| crystal | system | method | remark | Cl-Si bond length of the adsorbed species [angstrom] | Si-H bond length of the adsorbed species [angstrom] |
|---|---|---|---|---|---|
| CH<sub>3</sub>O-precovered (7.8 nm⁻²), Si-terminated NbSi<sub>2</sub>(10-12) with adsorbed SiH<sub>2</sub>Cl<sub>2</sub> | in-plane cell area 1.53 nm² | rev-vdW-DF2 | the surface itself rearranges; an adsorbed state may be short-lived; it may split as it lands | 2.06 | 1.48 |